Computed values

tetragonal ScAg5As (No. 123), fixed ScPd5As cell
functional: HSE06
bulk modulus: 206 GPa

tetragonal Pt2Au3 (No. 139)
functional: PBEsol
bulk modulus: 215 GPa

monoclinic ZrPtSSe3 (No. 6)
functional: HSE06+D3
bulk modulus: 32 GPa

tetragonal Mg3LiHg2 (No. 123)
functional: PET-OMat-S (machine-learned potential)
bulk modulus: 37 GPa

Lu4Pd5In (P4/mmm)
functional: PBEsol
bulk modulus: 116 GPa

orthorhombic Sc2ZnCoGa4 (No. 38)
functional: MACE-MPA-0 (machine-learned potential)
bulk modulus: 94 GPa

rhombohedral LiFeC2O6 (No. 148)
functional: PBEsol
remark: not the ground state
bulk modulus: 73 GPa

cubic TiMnIrGe (No. 216)
functional: HSE06
bulk modulus: 244 GPa

tetragonal Y2Mn3CoGa4 (No. 115)
functional: PET-OMat-S (machine-learned potential)
remark: not the ground state
bulk modulus: 89 GPa

tetragonal Ti8Fe3Ag (No. 123)
functional: PBEsol
bulk modulus: 151 GPa

tetragonal FeAg8 (No. 139)
functional: EAM (force field)
bulk modulus: 116 GPa

Rb3PoF (Pm-3m)
functional: PET-MAD-S 1.6 (machine-learned potential)
bulk modulus: 19 GPa

cubic CaTiIrAl (No. 216)
functional: PET-OMat-S (machine-learned potential)
bulk modulus: 118 GPa

cubic Fe8Co4GaGe3 (No. 215)
functional: SevenNet-l3i5 (machine-learned potential)
bulk modulus: 141 GPa

SrAu2Al2 (P4/nmm)
functional: MACE-MPA-0 (machine-learned potential)
bulk modulus: 68 GPa

tetragonal CaAg6Sb2 (No. 123)
functional: r²SCAN
bulk modulus: 66 GPa

Pt5Ga3 (Pbam)
functional: r²SCAN
bulk modulus: 202 GPa

chalcopyrite silver aluminum telluride
functional: LDA
bulk modulus: 58 GPa

cubic PbSnS3 (No. 221), pressure: 12 GPa
functional: LDA
bulk modulus: 123 GPa

hexagonal ZnPd3 (No. 194), fixed MnPd3 cell
functional: PET-OMat-S (machine-learned potential)
bulk modulus: 147 GPa

tetragonal BaMgPF (No. 129)
functional: rev-vdW-DF2
bulk modulus: 50 GPa

monoclinic Ba3Al2GeSi (No. 15)
functional: PET-OMat-S (machine-learned potential)
bulk modulus: 33 GPa

cubic Ru7Ni (No. 225)
functional: r²SCAN
bulk modulus: 319 GPa

Pt3Co2 (Cmmm)
functional: r²SCAN
bulk modulus: 239 GPa

cubic CaLi (No. 221)
functional: PET-OMAD-S (machine-learned potential)
bulk modulus: 16 GPa

VCo3 (I4/mmm)
functional: MACE-MPA-0 (machine-learned potential)
bulk modulus: 221 GPa

rhombohedral SrMgSn2O6 (No. 146)
functional: MACE-MPA-0 (machine-learned potential)
bulk modulus: 116 GPa

orthorhombic Pd3CoPtNi7 (No. 25)
functional: EAM (force field)
bulk modulus: 168 GPa

rhombohedral Mo2Cr3Fe (No. 166)
functional: MACE-MPA-0 (machine-learned potential)
bulk modulus: 171 GPa

tetragonal TbYIn2Al4 (No. 123)
functional: MACE-MPA-0 (machine-learned potential)
bulk modulus: 64 GPa

orthorhombic LaCoIrAsP (No. 21)
functional: PBEsol
bulk modulus: 126 GPa

trigonal Co2AlSi2 (No. 164)
functional: HSE06
bulk modulus: 204 GPa